First-principles data

RPBE predicts that a near-interface Ge dangling bond with two Si and one Ge back-bonds at SiO2 on strain-relaxed Si0.5Ge0.5(001) (0.5 Å into the Si0.5Ge0.5 from interface 2, total charge 0, reaction: Ge• + H2O → Ge-OH + H) (remark: one path at one site in one model; the released atom ends up bonded, not free; not checked against measurements) has a relative energy of the initial state (zero: separated neutral dangling bond and H2O gas molecule) of 0.38 eV, a saddle-point energy relative to the neutral dangling bond and H2O at infinite separation of 1.48 eV and an energy of the final state with respect to the neutral dangling bond plus free H2O of 0.77 eV.